{"compound": "cubic Rb2PdAgF6", "space_group": "Fm-3m", "method": "HSE06", "remark": "doubtful: a missing or small moment may come from starting with too little spin, or none", "density of states within about 0.2 eV of the Fermi level [states/eV per atom]": 0.348}
{"compound": "WC-type MoP", "method": "vdW-DF-C09", "lowest optical phonon at the zone centre (negative if imaginary) [cm⁻¹]": 410.5}
{"compound": "orthorhombic La6InSn3", "space_group": "Pmm2", "method": "vdW-DF-cx", "energy of formation [eV/atom]": -0.6}
{"compound": "orthorhombic K2CuAuO4", "space_group": "Amm2", "method": "r2SCAN", "remark": "doubtful", "hole mass (harmonic mean over directions) [m_e]": 2.365}
{"compound": "monoclinic C2Cl4S2", "space_group": "P21/c", "system": "at 1.5 GPa", "method": "evGW0@PBEsol", "calculated band gap [eV]": 5.2}
{"compound": "tetragonal La4Fe2Zn2BC", "space_group": "I4/mmm", "method": "r2SCAN", "net moment [μB/atom]": 0.4}
{"compound": "rhombohedral Na2InYI6", "space_group": "R3", "method": "TASK", "calculated band gap [eV]": 3.8}
{"compound": "orthorhombic K2Na2MgZn3P4", "space_group": "Fmm2", "method": "PBEsol", "remark": "doubtful", "static permittivity": 16}
{"compound": "W2TaSi2C5", "space_group": "P3m1", "method": "r2SCAN", "volume [Å³/atom]": 12}
{"compound": "monoclinic GaSc2Al2N5", "space_group": "C2", "method": "PBEsol", "volume [Å³/atom]": 12}
{"compound": "rhombohedral SrAg2Au", "space_group": "R3m", "method": "PBEsol", "elastic constant C13 [GPa]": 24.96, "elastic constant C33 [GPa]": 58.97, "elastic constant C44 [GPa]": 16.77, "Drude plasma energy (mean over directions) [eV]": 5.205, "Drude plasma energy (in the basal plane) [eV]": 5.784, "Drude plasma energy (along c) [eV]": 3.790}
{"compound": "SnTe2", "space_group": "P-3m1", "method": "SCAN+rVV10", "remark": "doubtful: it relaxed to a cell whose proportions differ from the given one's by over 8%", "density of states within about 0.2 eV of the Fermi level [states/eV per atom]": 0.525, "mean Fermi velocity [10⁵ m/s]": 9.707}
{"compound": "SnWMoTe6", "space_group": "Cm", "method": "r2SCAN+rVV10", "calculated band gap [eV]": 0.0}
{"compound": "trigonal Sn2SSeTe2", "space_group": "P3m1", "system": "-1% biaxial strain in the (0001) plane", "method": "rVV10", "remark": "doubtful: it relaxed to a cell whose proportions differ from the given one's by over 8%; without LO-TO splitting", "top optical phonon [cm-1]": 236}
{"compound": "trigonal MgZn2SeTe2", "space_group": "P3m1", "system": "+2.4% uniaxial strain along [0001]", "method": "r2SCAN", "mean transverse strain [%]": -0.589}
{"compound": "RuB2-type OsB2", "system": "at 3 GPa", "method": "rMS-RPBEl", "density of states within about 0.2 eV of the Fermi level [states/eV per atom]": 0.198}
{"compound": "Al2S3", "space_group": "Pbcn", "method": "MACE-MPA-0 (machine-learned potential)", "volume [Å³/atom]": 17}
{"compound": "tetragonal Cu2ZnCl4", "space_group": "P-42m", "method": "revTPSS", "volume [Å³/atom]": 21}
{"compound": "tetragonal Li2BaGeO4", "space_group": "I-42m", "method": "PBEsol", "static permittivity": 10}
{"compound": "monoclinic Ca2MoO5", "space_group": "C2", "system": "at 6 GPa", "method": "PBEsol", "lowest optical phonon at the zone centre (negative if imaginary) [cm⁻¹]": 155.0}
{"compound": "K2YCoO4", "space_group": "Pm", "method": "PBEsol", "bulk modulus [GPa]": 67}
{"compound": "tetragonal ordered Mg0.25Zn0.75Se", "space_group": "P-4m2", "method": "SevenNet-l3i5 (machine-learned potential)", "energy of formation [eV/atom]": -0.8}
{"compound": "orthorhombic BaSr2O3", "space_group": "Immm", "method": "DD-r2SCANH", "calculated smallest direct gap [eV]": 4.875}
{"compound": "cubic Sn3TaC", "space_group": "Pm-3m", "method": "PBEsol", "energy of formation [eV/atom]": 1.2}